Ru monomer at an A step (square microfacet) on Pd(111) / transition-state theory on PBEsol (remark: the same calculation in r2SCAN+rVV10 missed its lab check on barriers; the adatom is metastable, as it's lower once it enters or rearranges the surface) / hopping rate per path for step descent at 25 °C 0.36 s⁻¹ / hopping rate per path for step descent at 100 °C 140 s⁻¹ / hopping rate per path for step descent at 250 °C 120000 s⁻¹ / hopping rate per path for step descent at 400 °C 4.9e+06 s⁻¹
galena (PbS) [Fm-3m], Mg on Pb's site / r²SCAN+rVV10 with HSE06 band edges (remark: this method missed its lab check) / only stable charge state q 0.00 e
amorphous oxide with a metal composition of In:Ga:Zn = 3:2:1, O atom (neighbours Ga at 1.87 Å (which has 3 O), In at 2.14 Å (5 O), In at 2.28 Å (6 O), In at 2.49 Å (5 O); 2.58 Å from the defect) at an O vacancy with one H 3.4 Å away (charge 0; as H on metal; the missing O was bonded to 2 In and 2 Ga; the metals nearest to the vacant site are Ga at 1.9 Å, In at 2.0 Å, Zn at 2.2 Å, Ga at 2.9 Å and Zn at 3.7 Å) / LAK on r²SCAN geometries (remark: a learned potential made the glass; this form is never the stable one in HSE06) / l = 0 component of the spin population in the atom's PAW augmentation sphere 0.008 electrons / atomic p spin population (PAW sphere) 0.127 electrons
ordered Ga<sub>0.75</sub>Al<sub>0.25</sub>P [P-43m], carbon interstitial, an ordered alloy / r²SCAN with HSE06 band edges (remark: a lower state may be missing; a charge may not be stable) / maximum stable charge state 2 e
a single Co adatom on monolayer h-BN under 3% of biaxial tension / transition-state theory on rev-vdW-DF2 with r²SCAN+rVV10's prefactor (remark: the same calculation in r2SCAN+rVV10 missed its lab check on barriers; a closer site of lower spin may have been missed) / per-path rate constant for hopping in the lowest-barrier direction at 25 °C 1.9e+10 s⁻¹ / per-path rate constant for hopping in the lowest-barrier direction at 100 °C 5.5e+10 s⁻¹
Si<sub>3</sub>N<sub>4</sub>(0001) (β phase, OH: 6.0 nm⁻², NH: 6.0 nm⁻²), C atom (in C11H24HfN3; bonded to 3 H and N; one of 6 alike) of reacted HfCp(NMe2)3 (turned into C11H24HfN3 (with H from the slab, on O)), coverage 0.67 per nm² / r²SCAN+rVV10 (remark: the surface is metastable, as it has a lower form; other products may be lower) / smallest bond length d(C–H) 1.09 Å / max. C-H bond distance 1.10 Å / bonded C–N distance 1.45 Å / vertical distance above the highest heavy atom of the adsorbate-free surface 2.5 Å
baddeleyite-type hafnium oxide, defect pair of a hydrogen interstitial and the oxygen self-interstitial, net spin 0 μB at charge +1 and 1 μB at charge 0, in a metastable form at charge 0 / HISS (remark: a lower electronic state was found; one charge is never the lowest (negative U); such values missed their lab check) / relaxation energy in charge state +1, from the equilibrium geometry of charge state 0 3.25 eV / Huang–Rhys factor S for relaxation in charge state +1 from the geometry of charge state 0 63 / effective phonon energy at charge +1, +1/0 configuration coordinate 50 meV / effective phonon energy at charge 0, +1/0 configuration coordinate 34 meV
amorphous In-Zn oxide (In:Zn = 1:2), In atom (bonded to 6 O; 3.91 Å from the defect) at an O vacancy holding one H (charge +1; as H on metal; the missing O was bonded to 5 Zn; nearest metals Zn at 1.9 Å, Zn at 2.0 Å, Zn at 2.1 Å, Zn at 2.4 Å and Zn at 2.5 Å) / HSE06 on r²SCAN geometries (remark: such values missed their lab check, which had only other elements; a learned potential made the glass; the sign means little, as η is near 1) / ¹¹⁵In C_Q -142 MHz